Computed values

DFT-r2SCAN predicts that a neutral strontium vacancy (10-fold site) in Cr<sub>2</sub>Sr<sub>3</sub>O<sub>8</sub> (C2) (26-atom supercell) (remark: doubtful: the cell, or its vacuum, may be too small for this result) has a mean outward shift of the defect site's first shell of neighbours of 0.048 Å.

DFT-r2SCAN predicts that a neutral hydrogen vacancy (site 1 of 2) in HfTeH<sub>2</sub> (R3m) (64-atom supercell) has a mean outward shift of the defect site's first shell of neighbours of -0.302 Å and a largest shift of a host atom of 0.655 Å.

DFT-r2SCAN predicts that a neutral vanadium vacancy (site 2 of 2) in WV<sub>2</sub> (P6<sub>3</sub>/mmc) (36-atom supercell) has a mean outward shift of the defect site's first shell of neighbours of -0.154 Å and a largest shift of a host atom of 0.226 Å.

DFT-r2SCAN gives a neutral O vacancy in TiVO3 (R3c) (40-atom cell) a mean outward shift of the defect site's first shell of neighbours of -0.034 Å and a largest shift of a host atom of 0.113 Å.

DFT-HSE06 predicts that a neutral yttrium vacancy in tetragonal YLiF<sub>4</sub> (24-atom supercell) (remark: doubtful: the cell, or its vacuum, may be too small for this result) has a mean outward shift of the defect site's first shell of neighbours of 0.340 Å and a largest shift of a host atom of 0.740 Å.

DFT-r2SCAN gives a neutral fluorine vacancy in AgPtF<sub>6</sub> (R-3) (32-atom supercell) a mean outward shift of the defect site's first shell of neighbours of -0.082 Å and a largest shift of a host atom of 0.189 Å.

DFT-HSE06 gives a neutral oxygen vacancy (site 2 of 4) in AsNbO<sub>4</sub> (Pc) (24-atom supercell) a mean outward shift of the defect site's first shell of neighbours of -0.095 Å and a largest shift of a host atom of 0.295 Å.

DFT-r2SCAN gives a neutral Ca-on-In antisite (6-fold site) in CaPd6In6 (C2/m) (26-atom cell) a mean outward shift of the defect site's first shell of neighbours of 0.067 Å and a largest shift of a host atom of 0.147 Å.

r2SCAN+D3(BJ) gives a neutral oxygen vacancy in tetragonal BiOBr (P4/nmm) (24-atom supercell) a mean outward shift of the defect site's first shell of neighbours of -0.025 Å and a largest shift of a host atom of 0.285 Å.

DFT-r2SCAN gives a neutral Se vacancy (site 2 of 8) in MgZnSe2 (Cm) (32-atom cell) a mean outward shift of the defect site's first shell of neighbours of -0.165 Å and a largest shift of a host atom of 0.814 Å.

DFT-r2SCAN gives a neutral cadmium vacancy (site 1 of 3) in ordered Mg<sub>0.5</sub>Cd<sub>0.5</sub>S<sub>0.5</sub>Se<sub>0.5</sub> (P3m1) (48-atom supercell) a mean outward shift of the defect site's first shell of neighbours of -0.171 Å and a largest shift of a host atom of 0.177 Å.

DFT-r2SCAN gives a neutral Mg-on-Pb antisite (next to 3 S and 3 Se) in Mg2Pb3S4Se (C2/m) (30-atom cell) a mean outward shift of the defect site's first shell of neighbours of -0.222 Å and a largest shift of a host atom of 0.240 Å.

DFT-PBEsol gives neutral germanium on the gold site (5-fold site) in Sn<sub>4</sub>Au<sub>3</sub>Sr<sub>2</sub>Ge (P-4m2) (30-atom supercell) a mean outward shift of the defect site's first shell of neighbours of 0.046 Å and a largest shift of a host atom of 0.105 Å.

DFT-r2SCAN predicts that a neutral zinc vacancy in ZnRu<sub>5</sub>Nb<sub>4</sub> (P4/mmm) (40-atom supercell) has a mean outward shift of the defect site's first shell of neighbours of -0.022 Å and a largest shift of a host atom of 0.089 Å.

DFT-r2SCAN predicts that neutral aluminum on the scandium site in Al<sub>5</sub>CoSc (P4/mmm) (28-atom supercell) has a mean outward shift of the defect site's first shell of neighbours of -0.027 Å and a largest shift of a host atom of 0.065 Å.

DFT-r2SCAN predicts that a neutral N vacancy (site 6 of 8) in In2GaAl5N8 (Cm) (32-atom cell) has a mean outward shift of the defect site's first shell of neighbours of 0.021 Å and a largest shift of a host atom of 0.147 Å.

DFT-r2SCAN predicts that a neutral cesium vacancy (next to 4 As and 8 Cs) in Cs<sub>3</sub>As (P6<sub>3</sub>cm) (24-atom supercell) has a mean outward shift of the defect site's first shell of neighbours of -0.099 Å and a largest shift of a host atom of 0.731 Å.

DFT-r2SCAN predicts that neutral chromium on the titanium site in Cr<sub>2</sub>Ti<sub>2</sub>CN<sub>3</sub> (R-3m) (32-atom supercell) has a mean outward shift of the defect site's first shell of neighbours of -0.010 Å and a largest shift of a host atom of 0.050 Å.

DFT-r2SCAN predicts that neutral aluminum on the antimony site in ordered Ga<sub>0.75</sub>Al<sub>0.25</sub>As<sub>0.5</sub>Sb<sub>0.5</sub> (C2) (48-atom supercell) has a mean outward shift of the defect site's first shell of neighbours of -0.104 Å and a largest shift of a host atom of 0.181 Å.

DFT-PBEsol gives a neutral K vacancy in KPuCO5 (P63/mmc) (48-atom cell) a mean outward shift of the defect site's first shell of neighbours of 0.070 Å and a largest shift of a host atom of 0.086 Å.

DFT-PBEsol predicts that a neutral In-on-Sb antisite (site 4 of 4) in In5AlAs2Sb4 (Pmm2) (24-atom cell) has a mean outward shift of the defect site's first shell of neighbours of -0.006 Å and a largest shift of a host atom of 0.111 Å.

DFT-PBEsol gives neutral iron on the tantalum site in FeTaB<sub>4</sub> (P6/mmm) (24-atom supercell) a mean outward shift of the defect site's first shell of neighbours of -0.025 Å and a largest shift of a host atom of 0.025 Å.

DFT-r2SCAN gives a neutral boron vacancy in Rh<sub>6</sub>Mn<sub>2</sub>B (Fm-3m) (36-atom supercell) a mean outward shift of the defect site's first shell of neighbours of -0.109 Å and a largest shift of a host atom of 0.109 Å.

DFT-r2SCAN gives a neutral B-on-Mn antisite (8-fold site) in Mn5BGe3 (P63/mcm) (36-atom cell) a mean outward shift of the defect site's first shell of neighbours of -0.081 Å and a largest shift of a host atom of 0.386 Å.

DFT-r2SCAN predicts that a neutral arsenic vacancy (site 4 of 4) in Al<sub>3</sub>As<sub>2</sub>Sb (Pm) (48-atom supercell) has a mean outward shift of the defect site's first shell of neighbours of -0.129 Å and a largest shift of a host atom of 0.745 Å.

DFT-r2SCAN predicts that a neutral nitrogen vacancy in NbTi<sub>3</sub>N (Pm-3m) (35-atom supercell) has a mean outward shift of the defect site's first shell of neighbours of 0.039 Å and a largest shift of a host atom of 0.068 Å.

DFT-HSE06 gives a neutral P vacancy in RbPS3 (Immm) (40-atom cell) a mean outward shift of the defect site's first shell of neighbours of -0.362 Å and a largest shift of a host atom of 1.721 Å.

DFT-r2SCAN predicts that a neutral hafnium vacancy in HfPbK<sub>2</sub>Se<sub>4</sub> (P2/m) (32-atom supercell) has a mean outward shift of the defect site's first shell of neighbours of 0.351 Å and a largest shift of a host atom of 0.394 Å.

DFT-r2SCAN gives neutral antimony on the bromine site in Sr<sub>3</sub>SbBr<sub>3</sub> (Pm-3m) (28-atom supercell) a mean outward shift of the defect site's first shell of neighbours of 0.095 Å and a largest shift of a host atom of 0.095 Å.

DFT-r2SCAN predicts that a neutral La vacancy (site 2 of 3) in La5As4Bi (R-3m) (40-atom cell) has a mean outward shift of the defect site's first shell of neighbours of -0.008 Å and a largest shift of a host atom of 0.137 Å.

DFT-r2SCAN predicts that a neutral Cl vacancy in LiCl (F-43m) (54-atom cell) has a mean outward shift of the defect site's first shell of neighbours of -0.092 Å and a largest shift of a host atom of 0.092 Å.

DFT-r2SCAN gives a neutral Ta vacancy (site 2 of 2) in Ta2TiC3 (P-3m1) (48-atom cell) a mean outward shift of the defect site's first shell of neighbours of 0.056 Å and a largest shift of a host atom of 0.084 Å.